Computed values

With HSE06 on r²SCAN geometries, we obtain for an O atom (bonded to 3 Ga; 3.65 Å from the defect) at an O vacancy (charge +2; the missing O was bonded to 3 Ga; nearest metals Ga at 1.9 Å, Ga at 2.1 Å, Ga at 2.3 Å, Ga at 3.0 Å and Ga at 3.1 Å) in amorphous Ga2O3 (remark: such values missed their lab check; a learned potential made the glass; includes a lasting rearrangement of the glass) a quadrupole coupling C_Q of ¹⁷O of 5.38 MHz. Calculations on an O atom (bonded to 2 In, 1 Ga and 1 Zn; 3.33 Å from the defect) at interstitial H (charge -1; as a hydroxyl; nearest metals Ga at 2.6 Å, Zn at 2.6 Å, Zn at 2.8 Å, In at 2.9 Å and In at 3.1 Å) in amorphous InGaZnO4 with LAK on r²SCAN geometries (remark: such values missed their lab check; a learned potential made the glass; metals trap two of the electrons, and in HSE06 such forms are almost never as stable as charge +1) yield a quadrupole coupling C_Q of ¹⁷O of 3.02 MHz. With HSE06 on r²SCAN geometries, we obtain for an O atom (bonded to 4 Zn; 2.78 Å from the defect) at an O vacancy holding one H (charge -1; as H on metal; the missing O was bonded to 1 In and 3 Zn; nearest metals Zn at 1.8 Å, Zn at 2.2 Å, In at 2.3 Å, Zn at 2.5 Å and Zn at 3.1 Å) in indium zinc oxide (amorphous, 1 In per 5 Zn) (remark: such values missed their lab check; a learned potential made the glass; it may ionize in a larger cell; metals trap two of the electrons, and in HSE06 such forms are almost never as stable as charge +1; the sign means little, as η is near 1) a quadrupole coupling C_Q of ¹⁷O of 1.78 MHz. Calculations on an O atom (bonded to 1 In and 2 Zn; 3.54 Å from the defect) at an O vacancy holding two H (charge +2; as one H on metal and a hydroxyl; the missing O was bonded to 2 In and 2 Zn; nearest metals In at 2.2 Å, In at 2.6 Å, Zn at 2.7 Å, Zn at 3.0 Å and In at 3.8 Å) in amorphous In-Ga-Zn-O (In:Ga:Zn = 2:1:2) with HSE06 on r²SCAN geometries (remark: such values missed their lab check; a learned potential made the glass; the structure isn't a minimum in HSE06) yield a quadrupole coupling C_Q of ¹⁷O of 4.68 MHz.